First-principles data

DFT-LDA run on SnSSe (110) (Imma, #74), t_film = 5.3 Å finished: E_vac − E_CBM = 4.80 eV